{"formula": "CaAl2Se2S2(001)", "sg": "Cccm, orthorhombic", "case": "half a plane of Ca termination above Se, from the bulk band edges", "xc": "DFT-HSE06", "E_vac − E_CBM [eV]": 1.0}
{"formula": "MnIn2SnO6 (manganese indium tin oxide)", "sg": "R3, rhombohedral", "case": "(11-20) slab, O termination above 2 O, from the bulk band edges", "xc": "r2SCAN+U", "E_vac − E_CBM [eV]": 5.2}
{"formula": "SrMnAsF(114)", "sg": "P4/nmm, tetragonal", "case": "As termination above Sr, from the bulk band edges", "xc": "DFT-HSE06", "E_vac − E_CBM [eV]": 2.1}
{"formula": "Li2CoGeS4(010)", "sg": "Pc, monoclinic", "case": "LiCoS2 termination above S, from the bulk band edges", "xc": "DFT-r2SCAN", "E_vac − E_CBM [eV]": 4.3}
{"formula": "copper tungstate(100)", "sg": "P-1, triclinic", "case": "O termination above O, CuW, O, O and O, from the bulk band edges", "xc": "DFT-r2SCAN", "E_vac − E_CBM [eV]": 5.8}
{"formula": "CuB2S4O16(-111)", "sg": "P-1, triclinic", "case": "2 O termination above B, from the bulk band edges", "xc": "DFT-HSE06", "E_vac − E_CBM [eV]": 5.2}
{"formula": "cesium bis(fluorosulfonyl)imide(010)", "sg": "P21/c, monoclinic", "case": "O termination above O and SO2, from the bulk band edges", "xc": "DFT-HSE06", "E_vac − E_CBM [eV]": 1.3}
{"formula": "Ba3Sb4O", "sg": "P21/c", "case": "(010) surface, ending in BaSb over 2 Sb, from the bulk band edges", "xc": "r2SCAN+rVV10", "E_vac − E_CBM [eV]": 2.9}
{"formula": "h-barium titanate(10-12)", "case": "2 O termination above half a plane of Ba4O4, Ti and O, from the bulk band edges", "xc": "DFT-r2SCAN", "E_vac − E_CBM [eV]": 3.1, "experiment": "BaTiO3 (phase not stated): electron affinity 3.82 eV (conduction band minimum relative to vacuum)"}
{"formula": "Cu2GaBS4", "sg": "I-4", "case": "(101) surface, ending in Cu over S, from the bulk band edges", "xc": "DFT-r2SCAN", "E_vac − E_CBM [eV]": 3.1}
{"formula": "Ba2MnB6O12(10-11)", "sg": "R-3, rhombohedral", "case": "O termination above O, from the bulk band edges", "xc": "DFT-HSE06", "E_vac − E_CBM [eV]": 1.0}
{"formula": "Ca2Si5N8(110)", "sg": "Cc, monoclinic", "case": "SiN (out of SiN2) termination above N, from the bulk band edges", "xc": "DFT-HSE06", "E_vac − E_CBM [eV]": 1.4}
{"formula": "Pb7SnTe8", "sg": "Fm-3m", "case": "(311) surface, ending in 2 Pb (out of Pb3Sn) over half a plane of Te, half a plane of Pb and 4 Te, from the bulk band edges", "xc": "DFT-HSE06", "E_vac − E_CBM [eV]": 3.3}
{"formula": "MgNi2O4 (magnesium nickel oxide)", "sg": "I41/a, tetragonal", "case": "(001) slab, Mg termination above 2 O, from the bulk band edges", "xc": "DFT-HSE06", "E_vac − E_CBM [eV]": 3.6}
{"formula": "KBiP2S6", "sg": "P21", "case": "(100) surface, ending in S over S, from the bulk band edges", "xc": "DFT-r2SCAN", "E_vac − E_CBM [eV]": 3.8}
{"formula": "Ca5Te3O14(110)", "sg": "Cmce, orthorhombic", "case": "O termination above Ca, from the bulk band edges", "xc": "DFT-HSE06", "E_vac − E_CBM [eV]": 1.9}
{"formula": "Y3WO7 (yttrium tungsten oxide)", "sg": "C2221, orthorhombic", "case": "(001) slab, Y2O3 termination above 2 O, from the bulk band edges", "xc": "DFT-HSE06", "E_vac − E_CBM [eV]": 1.6}
{"formula": "Mg2Si2AsP3(001)", "sg": "C2, monoclinic", "case": "half a plane of As termination above Mg, from the bulk band edges", "xc": "DFT-HSE06", "E_vac − E_CBM [eV]": 3.3}
{"formula": "CaVO3 (calcium vanadium oxide)", "sg": "P-1, triclinic", "case": "(010) slab, O termination above VO, from the bulk band edges", "xc": "r2SCAN+U", "E_vac − E_CBM [eV]": 4.9}
{"formula": "Ca2Fe(PO4)2·4H2O(100)", "sg": "P-1, triclinic", "case": "O termination above H, from the bulk band edges", "xc": "DFT-HSE06", "E_vac − E_CBM [eV]": 1.1}
{"formula": "potassium metavanadate(010)", "sg": "Pbcm, orthorhombic", "case": "O termination above K, from the bulk band edges", "xc": "DFT-HSE06", "E_vac − E_CBM [eV]": 3.2}
{"formula": "HgCd3Te4 (mercury cadmium telluride)", "sg": "P-4m2, tetragonal", "case": "(100) slab, HgCdTe2 termination above Cd2Te2, from the bulk band edges", "xc": "DFT-HSE06", "E_vac − E_CBM [eV]": 4.5}
{"formula": "ZnInAsTe(01-18)", "sg": "R3m, rhombohedral", "case": "ZnTe termination above InAs, from the bulk band edges", "xc": "DFT-HSE06", "E_vac − E_CBM [eV]": 4.6}
{"formula": "Mg2Co3O8 (magnesium cobalt oxide)", "sg": "P-1, triclinic", "case": "(001) slab, Mg termination above 4 O, from the bulk band edges", "xc": "DFT-HSE06", "E_vac − E_CBM [eV]": 5.1}